Simulation summary

hybrid DFT (HSE06) run on B1 InAs, silicon substituting for arsenic, with 3.7% silicon finished: density of states within about 0.4 eV of the Fermi level = 0.426 states/eV per atom